Computed values

TASK run on C vacancy near the interface of SiO2 on 4H-SiC(11-20), 3.8 Å past interface 2 into 4H-SiC, position bonded to 4 silicon atoms (remark: one site in one model; a metastable level in HSE06; includes a wider rearrangement of the stack; the same calculation in HSE06 missed its lab check) finished: thermodynamic charge-state transition energy (0/-1) measured from the valence band top of 4H-SiC = 2.77 eV